Computed values

## baddeleyite-type hafnium(IV) oxide, lanthanum-tungsten pair (LaHf–WHf), charge +2, spin 1/2, about C1 symmetry, nucleus: Hf with 7 O at 2.00 to 2.57 Å, 2.19 Å from the atom with the most spin
r²SCAN on HSE06 geometries results
remark: the isotropic part lacks core polarization
isotropic ¹⁷⁷Hf hyperfine coupling a: -22.6 MHz
axial ¹⁷⁷Hf hyperfine coupling b (A∥ = a + 2b): 0.98 MHz